First-principles data

RPBE ΔSCF on r²SCAN+rVV10 geometries run on bare NiSi(010), in the setting Pnma, whose b is the shortest axis, surface Ni atom (bonded to 4 Si, and to Se of the adsorbate; 0.1 Å above the adsorbate-free surface's top heavy atom) beside reacted H2Se (split into Se (on Ni and Si) and 2 × H (on Si)), coverage 0.89 per nm² (remark: its lab check passed, but had no case like this; the thin slab distorts; the surface is metastable, as it has a lower form; its calibration, in a metal, may not carry over; other products may be lower) finished: Ni 2p3/2 BE (vs. E_F, one-point calibration to experiment) = 852.97 eV
r²SCAN ΔSCF on r²SCAN+rVV10 geometries run on bare NiAl(110), surface Ni atom (bonded to 6 Al and 4 Ni, and to 2 C of the adsorbate; 0.1 Å above the adsorbate-free surface's top heavy atom; one of 2 alike) beside intact adsorbed CpH, coverage 1.08 per nm² (remark: its lab check passed, but had no case like this) finished: Ni 2p3/2 BE (vs. E_F, one-point calibration to experiment) = 853.03 eV, Ni 2p3/2 chemical shift referenced to the substrate's own Ni 2p3/2 line = 0.15 eV, initial-state contribution to the Ni 2p3/2 core-level shift relative to the substrate peak = 0.26 eV, final-state contribution to the Ni 2p3/2 core-level shift relative to the substrate peak = -0.11 eV